Calculated properties

r2SCAN+D3(BJ) predicts that TaMo3Se4S2Te2 [Cm] has a theoretical density of 7.108 g/cm³, an average nearest-neighbour interatomic distance of 2.506 Å, an a-axis lattice constant of 26.96 Å, a b of 3.363 Å, a lattice constant c of 5.820 Å and a conventional unit cell angle β of 102.2 degrees. r2SCAN predicts that a (101) film of Fe2Co4CGe2 (about 12 Å thick ({111} on the underlying cubic axes), with Rh for the outermost Co) has an electronic density of states near the Fermi level (within about 0.2 eV) of 0.549 states/eV per atom, a spin polarization near E_F of -35.10 % and a highest spin moment of any atom of 2.719 μ_B. TASK gives a C atom occupying a N lattice site (C_N) (site 2 of 4) in Ga2Al5N7 [Imm2] (2.86% C) a total spin magnetic moment of the cell of 0.998 μ_B and a highest spin moment of any atom of 0.349 μ_B. HSE06 predicts that Pt4NiCu5(100) surface [C2/m] (13.0 Å film) (remark: doubtful) has a vacuum work function of 5.0 eV. AM05 gives ordered Mg0.5Zn0.5Sc(110) surface [P4mm] (4.4 Å film) (remark: doubtful: it includes the strain energy of another functional's geometry) a surface energy γ of 1.2 J/m². r2SCAN+rVV10 predicts that a neutral Ge monovacancy (V_Ge) in Cu2ZnGeS2Se2 [Fmm2] (32-atom cell, from the pure elements) has a formation energy of 2.7 eV. PBEsol gives neutral He at an interstitial site (He_i) in Ba2Ti2O5 [P4/mmm] (36-atom cell) an electronic density of states near the Fermi level (within about 0.4 eV) of 0.371 states/eV per atom. r2SCAN predicts that a neutral As monovacancy (V_As) (3-fold site) in As2Se3 [C2/m] (30-atom cell, As-rich) (remark: doubtful: it includes the strain energy of another functional's geometry) has a formation energy of 2.0 eV. HSE06 gives the (001) surface of CaBi2O4 [C2/m] (12.2 Å film) a computed minimum direct band gap of 3.395 eV. vdW-DF-cx gives Rb2KRhCl6 [P-3m1] a computed E_g of 1.8 eV. r2SCAN gives the (100) surface of Si2CGe [C2] (17.2 Å film) an E_vac − E_VBM of 5.1 eV. PBEsol+DMFT predicts that a neutral Rh monovacancy (V_Rh) in RhPO5 [C2/c] (28-atom cell) has a largest long-lived d-shell local moment in the paramagnetic state of 0.120 μ_B and a highest instantaneous on-site magnetic moment of the d electrons of 1.398 μ_B.